Simulation summary

When the (102) surface of Ta5GaB2 in I4/mcm is calculated with r2SCAN, the E_surf is 2.9 J/m².
When an orthorhombic Sb2Se3(101) slab is calculated with r2SCAN+rVV10, the E_surf is 0.3 J/m².